Al diffusion along the Σ5 (210)[001] symmetric tilt grain boundary in fcc Cu
functional: GGA-PBEsol
remark: the same calculation in r2SCAN missed its lab check
segregation energy from its most stable site in bulk Cu (negative if bound): -0.20 eV